LAK ΔSCF on r2SCAN geometries run on amorphous InGaZnO4 of low density (5.53 g/cm³), Ga atom (neighbours O at 1.84, 1.87, 1.88 and 1.92 Å; nearest metal Ga at 2.82 Å; 2.29 Å from the defect) at an O vacancy (charge +2; the missing O was bonded to 1 Ga and 3 Zn; nearest metals Ga at 2.3 Å, Zn at 2.6 Å, Zn at 3.1 Å, Zn at 3.5 Å and Ga at 3.6 Å) (remark: not checked against measurements; a learned potential made the glass; without the cell's charged background, about 0.2 eV higher per unit of positive charge) finished: XPS chemical shift ΔE_b of the Ga 2p level relative to its mean in the defect-free film = 0.70 eV
PBE0-D3(BJ)/SMD//B3LYP-D4 run on the aqueous cleavage of the Si-O bond of Si(OSiH3)F2-OSiH3 (a cluster model of SiO2) by HF2⁻, 3 further explicit waters, etchant at 1 mol/L, associative path (remark: this method missed its lab check) finished: Gibbs free energy change from the separated reactants to the product complex at 25 °C = 2.8 kJ mol⁻¹
PBEsol ΔSCF on r2SCAN+rVV10 geometries run on pristine Ir(111), surface Ir atom (bonded to 9 Ir, and to O of the adsorbate; level with the adsorbate-free surface's top heavy atom; one of 2 alike) beside intact adsorbed acetylacetone (enol), adsorbate coverage of 0.98 per nm² (remark: its lab check passed, but had no case like this) finished: BE(Ir 4f7/2) relative to the Fermi edge with single-line experimental calibration = 60.50 eV, E_B(Ir 4f7/2) − E_B(substrate Ir 4f7/2) = -0.31 eV
DD-r2SCAN run on monoclinic HfO2, molybdenum interstitial defect, N↑ − N↓ equivalent to 1 μB at q = +3 and 2 μB at q = +2, higher-lying local minimum at q = +2 (remark: a lower electronic state was found; such values missed their lab check) finished: full width at half maximum of the emission band at 0 K for electron capture at charge +3 = 0.46 eV
rev-vdW-DF2 on r2SCAN+rVV10 geometries run on single Sb atom on freestanding 1H-WSe2 monolayer with two adjacent Se column vacancies (four Se atoms missing) (remark: not checked against measurements; leaving the opening costs more) finished: permeation barrier across the sheet, referenced to the landing site = 1.85 eV
optB88-vdW//rev-vdW-DF2 run on NH* + O* → OH* + N* on the silicon-terminated (112) surface of tetragonal MoSi2 (remark: not checked against measurements; the surface itself rearranges) finished: ΔE_r (each adsorbed species calculated separately) = 0.07 eV
r2SCAN meta-GGA run on amorphous In-Ga-Zn-O (In:Ga:Zn = 1:3:2), O atom (bonded to 2 Ga and 1 Zn; 2.57 Å from the defect) at an O vacancy (charge 0; the missing O was bonded to 3 Ga; nearest metals Ga at 1.4 Å, Ga at 1.7 Å, Ga at 2.1 Å, Ga at 3.5 Å and Ga at 3.5 Å) (remark: such values missed their lab check; a learned potential made the glass) finished: electric quadrupole coupling constant C_Q of the O-17 nucleus = 6.16 MHz, electric field gradient asymmetry parameter = 0.71
HSE06+rVV10 on r2SCAN+rVV10 geometries run on one Bi atom on a substrate-free GaS single layer with an isolated S vacancy in the uppermost S plane (remark: not checked against measurements; may not be converged) finished: permeation barrier through the sheet from the upper side, relative to the adsorption site where the atom lands = 4.36 eV, out-of-plane diffusion barrier across the sheet from the bottom side, from the landing site = 1.88 eV
B2GP-PLYP-D3(BJ)//ωB97X-D3(BJ) run on gas-phase ion-pair formation e⁻ + HfF4(py) → HfF3(py)⁺ + F⁻ + e⁻, py: pyridine (remark: not checked against measurements) finished: thermodynamic threshold energy at 0 K = 8.83 eV
a collision-limit estimate on r2SCAN-D4//PBE0-D3(BJ) with Lindemann falloff run on the gas-phase reaction F2 → 2 F (remark: not checked against measurements) finished: log10 of the upper limit to the rate constant in s⁻¹ at 300 °C in 100 Pa of N2 = -6.8
r2SCAN meta-GGA run on Mo2N (I4_1/amd), Au impurity, chemical-potential range limited by precipitation of the pure elements or by vacancies forming spontaneously, without other compounds as competing phases (remark: this method missed its lab check; the host's order may not be its lowest; the perfect host can distort, which makes this less sure; may not be converged with the cell's size; this route is in doubt) finished: Q (V_Mo mechanism, equilibrium, Mo-rich, from the most stable site) = 2.50 eV, equilibrium activation energy for diffusion by the Mo vacancy mechanism, relative to its most stable site (N-rich limit) = 2.48 eV
transition-state theory on optB88-vdW//r2SCAN+rVV10 run on clean TiN(100) surface, bis(cyclopentadienyl)dihydridomolybdenum adsorbed on a full inhibitor layer of acetylacetone (enol) (bound by Hacac → C5H7O2* + ½ H2; 3.4 per nm²), less one molecule per cell,, surface cell area 1.78 nm², p = 10 Pa (remark: not checked against measurements; with estimated vibrations) finished: base-10 logarithm of the equilibrium fractional coverage of the intact adsorbate at 250 °C, without reactions = -7.7